Relaxed structures from a DFT study of La on Hf's site next to interstitial H in HfSiO4 (I41/amd)

They can include metastable forms and reference structures, such as a clean host or a free molecule. Learned potentials proposed many of the starting structures, and made any amorphous part.

A periodic cell (HHf29LaO120Si30), relaxed in DD-r2SCAN (26.9% exact exchange):
181
Lattice="9.8282 3.2761 8.9057 3.2761 -9.8282 -8.9057 -3.2761 9.8282 -8.9057" pbc="T T T"
O 0.001 1.188 -15.93
O 1.227 -3.27 -14.447
O 1.217 -0.029 -13.795
Si -0.005 3.258 -13.36
Hf 3.282 -0.004 -13.311
O 3.286 -2.078 -12.912
O 3.257 2.069 -12.938
O -0.002 2.041 -12.305
O -0.009 4.459 -12.289
Si 3.306 -3.291 -11.863
Si 3.237 3.28 -11.881
O 2.069 -0.003 -11.455
O 4.484 0.006 -11.451
O -2.066 6.55 -11.46
O 2.11 -3.298 -10.791
O 4.511 -3.277 -10.801
O 2.037 3.268 -10.81
O 4.434 3.282 -10.807
Si 3.28 -6.553 -10.39
Si 3.275 0 -10.384
Hf -0.019 3.216 -10.394
Hf 6.462 3.289 -10.399
O 6.563 -1.171 -9.982
O -0.014 1.17 -9.984
O 6.543 1.233 -9.972
O -0.032 5.204 -9.915
O 3.274 -7.758 -9.31
O 3.289 -5.348 -9.322
O 3.28 -1.211 -9.325
O 3.267 1.21 -9.324
O 3.264 5.344 -9.33
Hf 3.306 -3.278 -8.896
Si 6.55 0.025 -8.909
Hf 3.234 3.28 -8.902
Hf 9.664 3.289 -8.916
Si 0.02 6.435 -8.901
O 1.243 -3.281 -8.471
O 5.356 -3.232 -8.477
O 1.191 3.226 -8.476
O 5.293 3.283 -8.482
O 7.687 3.289 -8.493
H -1.35 8.522 -8.143
O 1.203 -0.011 -7.853
O 5.344 0.012 -7.855
O 5.345 -6.498 -7.822
O 7.756 0.009 -7.836
O 1.209 6.486 -7.815
O -1.2 6.666 -7.848
Hf 3.276 -6.546 -7.417
Si 6.565 -3.248 -7.418
Hf 3.272 0.002 -7.438
Si -0.018 3.245 -7.416
Si 6.49 3.284 -7.411
Hf 3.286 6.553 -7.419
O 3.289 -4.488 -7.015
O 3.285 -2.072 -7.001
O 3.264 2.075 -7
O 9.751 2.053 -7.002
O 3.264 4.489 -7.02
O 6.574 -4.465 -6.36
O 6.528 2.075 -6.355
O -0.042 4.476 -6.374
O 6.54 4.491 -6.353
O 6.554 -2.053 -6.342
O 0.002 2.057 -6.332
O 0.12 8.594 -6.258
Hf 6.546 -6.527 -5.936
Si 3.284 -3.285 -5.941
Hf 6.555 0.006 -5.939
Si 3.268 3.29 -5.941
Si 9.822 3.265 -5.939
Hf 0.026 6.524 -5.908
Hf 6.554 6.554 -5.936
O 2.055 -0.003 -5.58
O 4.496 0.005 -5.58
O 4.478 -6.564 -5.522
O 8.642 -0.023 -5.516
O 2.082 6.55 -5.512
O 8.621 6.539 -5.527
O 4.494 6.553 -5.521
O 2.067 -3.326 -4.886
O 4.499 -3.325 -4.886
O 8.623 -3.264 -4.869
O 2.052 3.335 -4.886
O 4.487 3.329 -4.888
O 8.62 3.284 -4.867
O 2.079 9.858 -4.871
Hf 6.557 -3.266 -4.454
Si 3.275 0.003 -4.532
Si 9.862 -0.01 -4.458
Hf 6.546 3.279 -4.451
Si 3.292 6.566 -4.451
Hf -0.003 3.261 -4.449
O 6.615 1.209 -4.053
O 6.54 -5.343 -4.044
O 6.597 -1.201 -4.046
O -0.027 1.2 -4.025
O 0.01 5.337 -4.037
O 6.555 5.345 -4.035
O 6.556 7.759 -4.035
O 3.278 -1.282 -3.574
O 3.272 1.289 -3.576
O 9.769 -5.336 -3.394
O 9.895 -1.22 -3.398
O 9.881 1.202 -3.4
O 3.293 5.369 -3.38
O 3.284 7.785 -3.397
Hf 3.284 -3.306 -2.991
Hf 9.828 -3.275 -2.969
Si 6.692 0.004 -2.981
Hf 3.271 3.31 -2.983
Hf 9.822 3.252 -2.974
Si 6.553 6.553 -2.97
Hf 3.287 9.85 -2.969
O 5.354 -3.291 -2.565
O 1.199 3.291 -2.564
O 5.347 3.271 -2.56
O 7.759 3.266 -2.551
O 7.763 -3.261 -2.549
O 11.895 -3.294 -2.543
O 5.35 9.836 -2.534
O 5.569 0.013 -1.86
O 7.913 -0.008 -1.939
O 7.755 6.532 -1.901
O 5.352 6.577 -1.9
O 0.996 -0.002 -1.805
Si 6.552 -3.272 -1.485
La 3.308 0.006 -1.527
Hf 9.899 -0.013 -1.476
Si 6.55 3.271 -1.484
Hf 3.292 6.607 -1.488
Si 6.563 9.833 -1.477
O 9.807 -4.483 -1.066
O 3.318 -2.263 -1.111
O 9.851 -2.074 -1.065
O 9.837 2.047 -1.07
O 3.23 2.258 -1.093
O 3.295 4.616 -1.031
O 6.564 -2.075 -0.402
O 6.577 2.076 -0.403
O 6.537 4.483 -0.422
O 6.581 8.627 -0.404
O 6.539 11.039 -0.4
Si 9.831 -3.278 0.001
Hf 6.628 0.004 0.004
Si 9.822 3.251 -0.001
Si 3.274 3.4 0.01
Hf 6.552 6.544 -0.001
O 8.664 -0.006 0.42
O 8.602 6.484 0.429
O 4.5 6.611 0.429
O 4.591 0.035 0.569
O 2.043 -0.337 0.682
O 8.626 -3.278 1.069
O 11.04 -3.284 1.066
O 4.48 3.308 1.076
O 8.62 3.27 1.074
Si 9.86 -0.005 1.496
Hf 6.55 3.274 1.487
Hf 6.53 9.805 1.496
Si 3.419 -0.026 1.614
O 6.597 -1.212 1.924
O 6.618 1.217 1.919
O 6.537 5.34 1.903
O 6.578 7.754 1.906
O 9.836 -1.214 2.556
O 3.24 1.221 2.573
O 9.843 1.201 2.563
Si 6.578 0.007 2.979
Hf 9.821 3.267 2.969
Si 6.555 6.543 2.972
O 5.33 3.265 3.375
O 7.747 3.292 3.397
O 7.761 6.53 4.04
O 7.773 0.006 4.06
Si 6.527 3.283 4.449
Hf 9.84 -0.002 4.461
O 9.791 2.069 4.879
O 6.51 2.077 5.516
Si 9.719 3.274 5.949
O 8.481 3.287 6.985

A periodic cell (HHf29LaO120Si30), relaxed in r2SCAN:
181
Lattice="9.8719 3.2906 8.956 3.2906 -9.8719 -8.956 -3.2906 9.8719 -8.956" pbc="T T T"
O 0.001 1.196 -16.022
O 1.234 -3.283 -14.531
O 1.224 -0.029 -13.871
Hf 3.296 -0.004 -13.386
Si -0.004 3.274 -13.435
O 3.301 -2.085 -12.986
O 3.271 2.076 -13.013
O -0.001 2.049 -12.373
O -0.009 4.482 -12.357
Si 3.32 -3.306 -11.93
Si 3.251 3.294 -11.948
O 2.076 -0.003 -11.522
O 4.506 0.006 -11.518
O -2.072 6.58 -11.526
O 2.117 -3.312 -10.85
O 4.533 -3.292 -10.861
O 2.044 3.283 -10.87
O 4.456 3.296 -10.867
Hf -0.019 3.23 -10.453
Hf 6.491 3.304 -10.457
Si 3.295 -6.583 -10.448
Si 3.289 0 -10.443
O 6.591 -1.179 -10.04
O -0.014 1.178 -10.042
O 6.572 1.24 -10.029
O -0.034 5.223 -9.97
O 3.29 -7.794 -9.36
O 3.304 -5.37 -9.373
O 3.294 -1.218 -9.376
O 3.281 1.217 -9.375
O 3.278 5.366 -9.381
Si 6.579 0.025 -8.959
Hf 3.249 3.294 -8.952
Hf 9.708 3.303 -8.965
Si 0.021 6.464 -8.952
Hf 3.32 -3.293 -8.947
O 1.25 -3.295 -8.521
O 5.378 -3.247 -8.527
O 1.199 3.24 -8.526
O 5.315 3.297 -8.532
O 7.723 3.304 -8.543
H -1.354 8.548 -8.187
O 5.367 -6.527 -7.865
O 1.21 -0.011 -7.895
O 5.365 0.012 -7.897
O 7.792 0.007 -7.878
O 1.216 6.516 -7.858
O -1.208 6.704 -7.893
Hf 3.291 -6.575 -7.459
Si 6.594 -3.262 -7.46
Hf 3.286 0.002 -7.48
Si -0.018 3.26 -7.459
Si 6.52 3.298 -7.452
Hf 3.301 6.583 -7.461
O 3.303 -4.51 -7.057
O 3.279 4.511 -7.062
O 3.299 -2.079 -7.043
O 3.278 2.082 -7.042
O 9.789 2.06 -7.042
O 6.603 -4.487 -6.394
O 6.582 -2.06 -6.376
O 0.002 2.065 -6.366
O 6.559 2.081 -6.39
O -0.043 4.499 -6.409
O 6.57 4.513 -6.388
O 0.124 8.631 -6.29
Hf 6.575 -6.556 -5.97
Si 3.298 -3.3 -5.975
Hf 6.583 0.005 -5.973
Si 3.282 3.305 -5.975
Si 9.865 3.28 -5.972
Hf 6.584 6.584 -5.969
Hf 0.026 6.553 -5.941
O 4.5 -6.592 -5.555
O 2.062 -0.003 -5.613
O 4.518 0.006 -5.612
O 4.517 6.581 -5.554
O 8.658 6.569 -5.56
O 8.677 -0.024 -5.549
O 2.09 6.577 -5.545
O 2.073 -3.34 -4.913
O 4.521 -3.339 -4.913
O 8.66 -3.278 -4.895
O 4.509 3.343 -4.914
O 8.656 3.3 -4.892
O 2.059 3.35 -4.913
O 2.086 9.903 -4.895
Si 3.289 0.003 -4.557
Hf 6.586 -3.281 -4.479
Si 9.906 -0.01 -4.483
Hf -0.002 3.275 -4.474
Hf 6.575 3.294 -4.477
Si 3.307 6.594 -4.476
O 6.571 -5.365 -4.069
O 6.623 -1.209 -4.07
O 6.643 1.216 -4.078
O 0.009 5.359 -4.062
O 6.584 5.367 -4.06
O 6.586 7.796 -4.06
O -0.025 1.208 -4.05
O 3.293 -1.29 -3.592
O 3.286 1.297 -3.593
O 9.811 -5.357 -3.412
O 9.94 -1.227 -3.416
O 9.924 1.21 -3.418
O 3.308 5.389 -3.397
O 3.298 7.821 -3.415
Hf 3.298 -3.319 -3.009
Hf 9.872 -3.289 -2.985
Si 6.721 0.004 -2.998
Hf 3.286 3.323 -3
Hf 9.866 3.267 -2.991
Si 6.582 6.582 -2.987
Hf 3.301 9.893 -2.986
O 5.376 -3.307 -2.583
O 7.8 -3.274 -2.565
O 11.946 -3.31 -2.559
O 1.207 3.307 -2.58
O 5.368 3.285 -2.576
O 7.796 3.28 -2.567
O 5.371 9.879 -2.551
O 5.592 0.015 -1.868
O 7.95 -0.009 -1.949
O 5.374 6.607 -1.909
O 7.792 6.561 -1.91
O 1.002 -0.004 -1.813
Si 6.581 -3.286 -1.494
La 3.322 0.005 -1.535
Hf 9.943 -0.012 -1.484
Si 6.579 3.286 -1.493
Hf 3.307 6.636 -1.497
Si 6.592 9.876 -1.485
O 9.85 -4.505 -1.074
O 3.338 -2.272 -1.122
O 9.895 -2.081 -1.073
O 9.881 2.055 -1.077
O 3.243 2.265 -1.101
O 3.311 4.639 -1.038
O 6.592 -2.082 -0.403
O 6.607 2.083 -0.403
O 6.565 4.505 -0.422
O 6.611 8.663 -0.405
O 6.563 11.09 -0.401
Si 9.874 -3.293 0.001
Hf 6.656 0.004 0.004
Si 9.865 3.265 -0.001
Si 3.289 3.415 0.01
Hf 6.581 6.573 -0.001
O 8.699 -0.007 0.42
O 8.638 6.511 0.43
O 4.523 6.641 0.43
O 4.613 0.037 0.57
O 2.05 -0.343 0.685
O 8.662 -3.293 1.077
O 11.091 -3.299 1.074
O 4.503 3.321 1.083
O 8.657 3.286 1.083
Si 9.903 -0.005 1.504
Hf 6.579 3.289 1.496
Hf 6.558 9.849 1.504
Si 3.434 -0.027 1.623
O 6.626 -1.219 1.934
O 6.648 1.225 1.928
O 6.565 5.362 1.912
O 6.609 7.791 1.915
O 9.879 -1.221 2.572
O 3.252 1.229 2.588
O 9.886 1.209 2.579
Si 6.607 0.007 2.996
Hf 9.865 3.282 2.986
Si 6.585 6.573 2.989
O 5.352 3.279 3.392
O 7.784 3.308 3.414
O 7.81 0.005 4.084
O 7.798 6.559 4.065
Hf 9.883 -0.002 4.486
Si 6.557 3.297 4.474
O 9.835 2.076 4.905
O 6.539 2.084 5.549
Si 9.763 3.288 5.983
O 8.516 3.303 7.025

A periodic cell (HHf29LaO120Si30, charge +2, net moment 2 μB), relaxed in HSEsol:
181
Lattice="9.8199 3.2733 8.8908 3.2733 -9.8199 -8.8908 -3.2733 9.8199 -8.8908" pbc="T T T"
O -0.045 1.219 -15.886
O 1.202 -3.297 -14.393
O 1.175 0.037 -13.767
Si 0.048 3.13 -13.446
Hf 3.311 0.026 -13.323
O 3.255 -2.051 -12.925
O 3.249 2.091 -12.919
O 0.276 1.717 -12.662
O -0.042 4.056 -12.158
Si 3.266 -3.261 -11.854
Si 3.251 3.304 -11.851
O 2.049 -0.035 -11.465
O 4.465 0.024 -11.458
O -2.164 6.558 -11.473
O 2.053 -3.268 -10.786
O 4.479 -3.257 -10.794
O 2.052 3.284 -10.754
O 4.466 3.307 -10.783
Si 3.33 -6.554 -10.376
Si 3.253 0.003 -10.393
Hf 6.528 3.231 -10.382
Hf 0.005 3.271 -10.201
O 6.526 -1.201 -9.963
O -0.012 1.196 -10.034
O 6.514 1.211 -9.96
O 0.047 5.272 -9.74
O 3.287 -7.756 -9.304
O 3.293 -5.337 -9.331
O 3.268 -1.198 -9.323
O 3.259 1.211 -9.318
O 3.184 5.324 -9.223
Hf 3.263 -3.262 -8.925
Si 6.534 0.001 -8.889
Hf 3.281 3.261 -8.871
Hf 9.811 3.269 -8.887
Si 0.006 6.594 -8.812
O 1.194 -3.258 -8.483
O 5.332 -3.267 -8.509
O 5.337 3.289 -8.494
O 7.74 3.295 -8.494
O 1.219 3.197 -8.412
O 5.356 -6.542 -7.84
O 1.197 0.026 -7.85
O 5.332 0.003 -7.814
O 7.749 0.023 -7.828
O -1.217 6.58 -7.766
O 1.208 6.619 -7.738
Hf 3.288 -6.526 -7.46
Si 6.554 -3.264 -7.469
Hf 3.269 0.008 -7.456
Si 0.004 3.272 -7.351
Si 6.536 3.283 -7.411
Hf 3.261 6.555 -7.35
O 3.249 -4.474 -7.081
O 3.244 -2.037 -7.05
O 3.33 2.069 -7
O 9.832 2.066 -7.004
O 3.278 4.486 -6.978
O 6.61 -4.477 -6.404
O 6.591 -2.052 -6.402
O -0.007 2.07 -6.289
O 6.526 2.068 -6.347
O 0.03 4.496 -6.313
O 6.544 4.481 -6.331
O -0.037 8.649 -6.303
Si 3.248 -3.267 -6.014
Si 9.744 3.273 -5.952
Hf 6.579 -6.536 -5.941
Hf 6.557 0.015 -5.943
Si 3.294 3.276 -5.925
Hf 6.555 6.541 -5.918
Hf -0.004 6.566 -5.895
O 4.509 -6.466 -5.594
O 2.059 0.143 -5.581
O 8.63 6.51 -5.559
O 4.488 -0.03 -5.497
O 8.61 0.002 -5.529
O 2.07 6.561 -5.484
O 4.493 6.55 -5.502
O 4.548 -3.285 -5.055
O 2.02 -3.301 -4.987
O 8.577 3.156 -4.86
O 2.088 3.257 -4.853
O 2.068 9.836 -4.854
O 8.628 -3.279 -4.789
O 4.492 3.284 -4.845
Hf 6.548 -3.268 -4.609
Si 9.807 -0.047 -4.454
Si 3.251 0.169 -4.517
Hf 0.044 3.28 -4.443
Hf 6.535 3.261 -4.439
Si 3.287 6.561 -4.431
O 6.543 -5.316 -4.057
O 6.608 -1.226 -4.082
O -0.011 1.214 -4.026
O 6.524 1.19 -4.03
O -0.003 5.343 -4.023
O 6.604 5.329 -4.029
O 6.589 7.737 -4.032
H 1.96 -1.312 -3.596
O 2.923 -1.103 -3.482
O 9.873 -5.342 -3.362
O 9.793 -1.241 -3.371
O 9.819 1.148 -3.366
O 3.334 1.253 -3.355
O 3.288 5.354 -3.367
O 3.283 7.769 -3.367
La 3.389 -3.445 -2.958
Hf 9.966 -3.271 -2.992
Si 6.532 -0.039 -2.978
Hf 3.305 3.313 -2.955
Hf 3.259 9.821 -2.961
Si -0.003 0.024 -2.947
Hf 9.788 3.125 -2.939
Si 6.589 6.532 -2.949
O 5.74 -3.21 -2.653
O 11.945 -3.297 -2.559
O 1.251 3.266 -2.559
O 5.354 3.287 -2.552
O 7.758 3.265 -2.545
O 5.278 9.83 -2.536
O 8.076 -3.554 -2.179
O 5.29 -0.098 -1.937
O 1.203 0.04 -1.863
O 7.729 -0.031 -1.889
O 5.362 6.552 -1.902
O 7.778 6.492 -1.844
Hf 9.81 -0.023 -1.462
Si 6.549 3.27 -1.471
Hf 3.281 6.563 -1.5
Si 6.495 9.822 -1.477
Si 6.674 -3.309 -1.372
Hf 3.261 0.049 -1.408
O 9.785 -4.46 -1.062
O 9.913 -2.051 -1.065
O 9.794 2.049 -1.058
O 3.305 2.086 -1.066
O 3.299 4.498 -1.074
O 3.297 -2.007 -0.971
O 6.596 -2.072 -0.365
O 6.541 2.049 -0.419
O 6.546 4.471 -0.393
O 6.546 8.613 -0.401
O 6.531 11.031 -0.403
Si 9.816 -3.222 0.026
Hf 6.546 -0.004 0.012
Si 3.298 3.296 0
Si 9.807 3.287 -0.018
Hf 6.537 6.54 0.006
O 4.478 0.041 0.434
O 8.606 -0.012 0.406
O 2.06 0.054 0.435
O 4.485 6.559 0.36
O 8.606 6.515 0.482
O 8.602 -3.261 1.073
O 11.031 -3.291 1.065
O 4.498 3.271 1.078
O 8.609 3.313 1.06
Si 3.268 0.028 1.507
Si 9.811 0.005 1.488
Hf 6.551 3.274 1.487
Hf 6.543 9.81 1.481
O 6.544 -1.193 1.906
O 6.559 1.217 1.89
O 6.518 5.336 1.913
O 6.515 7.749 1.906
O 9.79 -1.217 2.546
O 3.279 1.231 2.581
O 9.79 1.22 2.553
Hf 9.814 3.283 2.947
Si 6.555 0.017 2.969
Si 6.54 6.544 2.977
O 5.356 3.283 3.384
O 7.774 3.252 3.386
O 7.754 0.018 4.047
O 7.777 6.558 4.021
Hf 9.809 -0.027 4.446
Si 6.563 3.276 4.453
O 9.976 2.079 4.875
O 6.532 2.069 5.526
O 8.604 3.255 6.999

A periodic cell (HHf29LaO120Si30, charge +1, net moment 1 μB), relaxed in HSEsol:
181
Lattice="9.8199 3.2733 8.8908 3.2733 -9.8199 -8.8908 -3.2733 9.8199 -8.8908" pbc="T T T"
O -0.012 1.193 -15.882
O 1.201 -3.29 -14.394
O 1.207 -0.05 -13.757
Hf 3.261 0.006 -13.331
Si -0.002 3.14 -13.349
O 3.265 -2.066 -12.926
O 3.263 2.081 -12.919
O 0.002 1.926 -12.302
O -0.02 4.267 -12.218
Si 3.266 -3.273 -11.856
Si 3.265 3.3 -11.861
O 2.052 -0.012 -11.451
O 4.463 0.013 -11.456
O -2.176 6.562 -11.478
O 2.054 -3.276 -10.788
O 4.477 -3.272 -10.793
O 2.066 3.288 -10.777
O 4.473 3.308 -10.784
Si 3.331 -6.554 -10.364
Si 3.259 0.001 -10.388
Hf 6.526 3.235 -10.378
Hf -0.002 3.223 -10.346
O 6.519 -1.201 -9.962
O -0.01 1.18 -9.967
O 6.508 1.213 -9.959
O 0.046 5.259 -9.767
O 3.283 -7.756 -9.29
O 3.294 -5.341 -9.315
O 3.269 -1.204 -9.322
O 3.266 1.205 -9.309
O 3.2 5.324 -9.224
Hf 3.26 -3.273 -8.917
Si 6.53 0.002 -8.891
Hf 3.263 3.26 -8.877
Hf 9.808 3.269 -8.869
Si 0.004 6.559 -8.82
O 1.196 -3.252 -8.478
O 5.331 -3.265 -8.505
O 1.218 3.193 -8.458
O 5.333 3.286 -8.49
O 7.734 3.303 -8.497
O 5.346 -6.536 -7.814
O 1.195 -0.014 -7.83
O 5.331 0.002 -7.811
O 7.746 0.023 -7.831
O -1.218 6.558 -7.77
O 1.21 6.589 -7.746
Si 6.556 -3.269 -7.468
Hf 3.265 0.004 -7.453
Hf 3.283 -6.552 -7.41
Si 0.002 3.267 -7.403
Si 6.534 3.285 -7.41
Hf 3.257 6.553 -7.353
O 3.259 -4.485 -7.054
O 3.249 -2.043 -7.052
O 3.328 2.069 -6.999
O 9.811 2.058 -7.015
O 3.277 4.485 -6.981
O 6.597 -4.484 -6.403
O 6.602 -2.054 -6.406
O -0.008 2.069 -6.319
O 6.539 2.071 -6.344
O 0.028 4.482 -6.338
O 6.537 4.485 -6.334
O 0.006 8.623 -6.326
Si 3.25 -3.266 -6.002
Hf 6.552 -6.553 -5.926
Hf 6.56 0.016 -5.944
Si 9.815 3.25 -5.927
Si 3.301 3.277 -5.925
Hf 6.554 6.542 -5.918
Hf -0.007 6.555 -5.906
O 2.056 0.164 -5.581
O 4.482 -6.578 -5.526
O 4.485 -0.025 -5.494
O 8.61 0.006 -5.532
O 8.617 6.5 -5.534
O 2.067 6.552 -5.487
O 4.485 6.553 -5.508
O 4.557 -3.256 -5.055
O 2.015 -3.266 -4.986
O 8.603 3.22 -4.864
O 2.092 3.26 -4.854
O 2.057 9.834 -4.854
O 8.632 -3.274 -4.793
O 4.499 3.288 -4.847
Hf 6.551 -3.272 -4.613
Si 9.806 -0.018 -4.45
Si 3.247 0.196 -4.518
Hf 0.048 3.279 -4.463
Hf 6.557 3.267 -4.437
Si 3.282 6.563 -4.434
O 6.557 -5.321 -4.067
O 6.607 -1.224 -4.088
O -0.014 1.221 -4.03
O 6.523 1.19 -4.032
O -0.003 5.332 -4.03
O 6.566 5.333 -4.035
O 6.558 7.742 -4.042
H 1.929 -1.28 -3.619
O 2.888 -1.058 -3.478
O 9.867 -5.333 -3.361
O 9.796 -1.228 -3.377
O 9.798 1.17 -3.363
O 3.343 1.275 -3.353
O 3.285 5.357 -3.366
O 3.276 7.769 -3.369
Hf 9.975 -3.256 -2.993
Si 6.526 -0.039 -2.982
Hf 9.812 3.218 -2.962
Si 6.56 6.539 -2.961
Hf 3.245 9.825 -2.97
La 3.407 -3.359 -2.938
Si -0.007 0.036 -2.943
Hf 3.305 3.322 -2.949
O 5.77 -3.212 -2.657
O 11.95 -3.296 -2.557
O 1.25 3.266 -2.554
O 7.752 3.251 -2.551
O 5.349 3.289 -2.546
O 5.266 9.836 -2.538
O 8.097 -3.551 -2.169
O 5.277 -0.105 -1.949
O 7.718 -0.038 -1.888
O 1.195 0.059 -1.856
O 7.752 6.524 -1.871
O 5.344 6.551 -1.904
Hf 9.807 0.003 -1.477
Si 6.553 3.268 -1.474
Hf 3.275 6.566 -1.495
Si 6.486 9.825 -1.483
Si 6.692 -3.31 -1.371
Hf 3.252 0.056 -1.399
O 9.795 -4.452 -1.057
O 9.923 -2.039 -1.064
O 9.798 2.046 -1.064
O 3.287 2.091 -1.055
O 3.285 4.5 -1.063
O 3.292 -1.993 -0.931
O 6.595 -2.073 -0.365
O 6.535 2.048 -0.418
O 6.55 4.47 -0.395
O 6.529 8.617 -0.405
O 6.529 11.034 -0.409
Si 9.823 -3.209 0.027
Hf 6.547 -0.003 0.013
Si 3.283 3.3 0.014
Si 9.804 3.258 0
Hf 6.55 6.545 -0.004
O 2.063 0.048 0.44
O 8.605 -0.005 0.406
O 4.483 0.058 0.425
O 8.602 6.509 0.436
O 4.487 6.551 0.362
O 8.604 -3.251 1.068
O 11.033 -3.29 1.073
O 4.488 3.269 1.083
O 8.603 3.276 1.078
Si 3.278 0.015 1.506
Si 9.81 0.009 1.488
Hf 6.542 3.273 1.489
Hf 6.543 9.815 1.478
O 6.537 -1.193 1.904
O 6.552 1.216 1.891
O 6.522 5.335 1.913
O 6.52 7.749 1.901
O 9.793 -1.215 2.542
O 3.275 1.217 2.578
O 9.781 1.219 2.56
Hf 9.808 3.285 2.946
Si 6.542 0.016 2.971
Si 6.543 6.547 2.973
O 5.347 3.282 3.383
O 7.766 3.259 3.393
O 7.747 0.02 4.043
O 7.78 6.56 4.018
Hf 9.809 -0.023 4.446
Si 6.552 3.282 4.455
O 9.977 2.09 4.88
O 6.527 2.075 5.527
O 8.597 3.263 6.998

A periodic cell (HHf29LaO120Si30), relaxed in HSEsol:
181
Lattice="9.8199 3.2733 8.8908 3.2733 -9.8199 -8.8908 -3.2733 9.8199 -8.8908" pbc="T T T"
O 0.005 1.188 -15.909
O 1.225 -3.267 -14.432
O 1.217 -0.032 -13.764
Hf 3.279 -0.003 -13.29
Si -0.004 3.255 -13.338
O 3.282 -2.076 -12.897
O 3.254 2.067 -12.924
O 0 2.038 -12.278
O -0.009 4.455 -12.261
Si 3.235 3.277 -11.861
Si 3.303 -3.289 -11.843
O 2.066 -0.003 -11.442
O 4.481 0.006 -11.439
O -2.062 6.548 -11.446
O 2.107 -3.295 -10.766
O 4.508 -3.275 -10.777
O 2.034 3.267 -10.786
O 4.431 3.279 -10.782
Si 3.278 -6.549 -10.372
Si 3.272 0 -10.367
Hf -0.019 3.214 -10.377
Hf 6.458 3.287 -10.38
O 6.557 -1.171 -9.972
O -0.014 1.17 -9.974
O 6.539 1.232 -9.961
O -0.042 5.202 -9.904
O 3.274 -7.753 -9.287
O 3.286 -5.344 -9.3
O 3.277 -1.211 -9.303
O 3.264 1.21 -9.302
O 3.261 5.339 -9.308
Hf 3.303 -3.276 -8.882
Si 6.544 0.025 -8.893
Hf 3.232 3.277 -8.887
Hf 9.661 3.283 -8.897
Si 0.021 6.436 -8.889
O 1.243 -3.277 -8.463
O 5.352 -3.231 -8.471
O 1.191 3.226 -8.47
O 5.288 3.279 -8.475
O 7.682 3.287 -8.485
H -1.343 8.474 -8.12
O 5.34 -6.492 -7.804
O 1.202 -0.011 -7.833
O 5.338 0.012 -7.834
O 7.75 0.007 -7.815
O 1.207 6.478 -7.795
O -1.201 6.694 -7.835
Hf 3.274 -6.541 -7.405
Si 6.56 -3.246 -7.406
Hf 3.269 0.002 -7.425
Si -0.018 3.245 -7.405
Si 6.486 3.281 -7.398
Hf 3.283 6.548 -7.407
O 3.286 -4.485 -7.011
O 3.283 -2.069 -6.996
O 9.734 2.05 -6.995
O 3.26 2.072 -6.995
O 3.262 4.486 -7.015
O -0.047 4.477 -6.359
O 6.569 -4.463 -6.343
O 6.547 -2.051 -6.326
O 0.003 2.057 -6.315
O 6.523 2.072 -6.338
O 6.535 4.488 -6.336
O 0.127 8.587 -6.239
Hf 6.541 -6.523 -5.927
Si 3.281 -3.282 -5.931
Hf 6.548 0.005 -5.929
Si 3.265 3.288 -5.931
Si 9.813 3.262 -5.928
Hf 0.026 6.522 -5.897
Hf 6.549 6.549 -5.926
O 2.052 -0.003 -5.576
O 4.492 0.006 -5.576
O 4.476 -6.557 -5.519
O 8.632 -0.025 -5.513
O 2.08 6.544 -5.51
O 4.491 6.548 -5.519
O 8.614 6.533 -5.524
O 2.064 -3.323 -4.872
O 4.496 -3.323 -4.872
O 8.615 -3.26 -4.855
O 2.049 3.335 -4.872
O 4.484 3.326 -4.874
O 8.612 3.283 -4.851
O 2.076 9.853 -4.856
Si 3.272 0.004 -4.522
Si 9.853 -0.01 -4.45
Hf 6.551 -3.264 -4.447
Hf -0.003 3.259 -4.442
Hf 6.54 3.276 -4.444
Si 3.29 6.562 -4.444
O 6.609 1.208 -4.052
O 6.537 -5.338 -4.045
O 6.588 -1.202 -4.045
O -0.024 1.201 -4.025
O 0.009 5.332 -4.037
O 6.549 5.34 -4.036
O 6.552 7.754 -4.035
O 3.276 -1.283 -3.561
O 3.269 1.29 -3.562
O 9.76 -5.33 -3.382
O 9.887 -1.22 -3.385
O 9.871 1.201 -3.387
O 3.291 5.365 -3.367
O 3.28 7.781 -3.385
Hf 3.282 -3.303 -2.987
Hf 9.82 -3.272 -2.963
Si 6.684 0.004 -2.975
Hf 9.815 3.249 -2.968
Hf 3.268 3.307 -2.978
Si 6.548 6.547 -2.966
Hf 3.284 9.842 -2.964
O 5.35 -3.292 -2.569
O 7.758 -3.256 -2.551
O 1.2 3.29 -2.566
O 5.341 3.268 -2.562
O 7.753 3.263 -2.553
O 11.885 -3.293 -2.546
O 5.345 9.826 -2.538
O 5.558 0.015 -1.851
O 7.903 -0.01 -1.927
O 7.749 6.526 -1.891
O 5.347 6.573 -1.891
O 1 -0.004 -1.795
Si 6.546 -3.269 -1.483
La 3.303 0.005 -1.524
Hf 9.89 -0.012 -1.473
Si 6.544 3.268 -1.482
Hf 3.29 6.601 -1.486
Si 6.558 9.824 -1.475
O 9.798 -4.48 -1.071
O 3.329 -2.256 -1.121
O 9.843 -2.071 -1.07
O 9.828 2.045 -1.074
O 3.225 2.251 -1.097
O 3.295 4.61 -1.039
O 6.556 -2.072 -0.395
O 6.572 2.073 -0.396
O 6.53 4.48 -0.414
O 6.579 8.619 -0.397
O 6.527 11.03 -0.394
Si 9.823 -3.275 0.002
Hf 6.62 0.004 0.004
Si 9.813 3.248 -0.001
Si 3.271 3.396 0.009
Hf 6.547 6.539 -0.002
O 8.656 -0.006 0.413
O 8.593 6.477 0.421
O 4.498 6.606 0.421
O 4.586 0.04 0.56
O 2.039 -0.36 0.676
O 8.617 -3.275 1.074
O 11.031 -3.282 1.072
O 4.477 3.303 1.08
O 8.612 3.269 1.08
Si 9.851 -0.004 1.493
Hf 6.544 3.272 1.484
Hf 6.522 9.798 1.493
Si 3.412 -0.029 1.607
O 6.589 -1.211 1.913
O 6.614 1.218 1.908
O 6.53 5.336 1.893
O 6.575 7.749 1.896
O 9.828 -1.213 2.559
O 3.229 1.219 2.572
O 9.835 1.202 2.565
Si 6.571 0.007 2.973
Hf 9.813 3.266 2.965
Si 6.55 6.539 2.967
O 5.325 3.261 3.362
O 7.742 3.292 3.385
O 7.755 6.525 4.04
O 7.767 0.005 4.059
Si 6.523 3.28 4.442
Hf 9.831 -0.001 4.453
O 9.783 2.067 4.865
O 6.506 2.075 5.514
Si 9.713 3.271 5.94
O 8.475 3.286 6.981
